## CaNiCuSi2 (I-4m2)
LDA results
near-Fermi-level density of states (DOS, window half-width ≈ 0.4 eV): 0.480 states/eV per atom